{"formula": "ZnWSe4", "sg": "C2/c, no. 15", "xc": "r2SCAN+rVV10", "average volume per atom [Å³ per atom]": 24.9}
{"formula": "GaAl3N3P", "sg": "Amm2, no. 38", "case": "uniaxial strain ∥ [010]: -1%", "xc": "HSE06", "calculated minimum vertical band gap [eV]": 0.427}
{"formula": "SiSe2", "sg": "I-42d, no. 122", "case": "biaxially strained by +3.6% in the (001) plane", "xc": "PET-OMat-S (machine-learned potential)", "directionally averaged lattice thermal conductivity κL at room temperature [W m⁻¹ K⁻¹]": 6.631, "basal-plane (⊥ c) lattice thermal conductivity at room temperature [W m⁻¹ K⁻¹]": 6.811, "lattice thermal conductivity κL along c at room temperature [W m⁻¹ K⁻¹]": 6.273, "average κL at room temperature (isotopically pure) [W m⁻¹ K⁻¹]": 6.904}
{"formula": "zircon-type HfSiO4", "case": "biaxially strained by -1% in the (100) plane", "xc": "LDA", "calculated energy gap [eV]": 5.44, "experimental value": "unstrained HfSiO4 (amorphous): band gap 6.0 eV"}